compound, space group, system, functional, result
Li2SnN2, No. 164, "(11-20) surface plane, 9.8 Å film", DFT (r2SCAN), ionization potential 4.5 eV
Ru2NiAl3, No. 65, -, DFT-PBE, electronic density of states near the Fermi level (within about 0.4 eV) 0.308 states/eV per atom
Ti2CdPb, Pmmm, -, LDA (VWN), electronic density of states near the Fermi level (within about 0.4 eV) 0.948 states/eV per atom
Na2MgSiO4, No. 7, "neutral Na vacancy defect (site 2 of 2), 32-atom cell, from the pure elements", MACE-MPA-0 (machine-learned potential), formation energy E_f 3.3 eV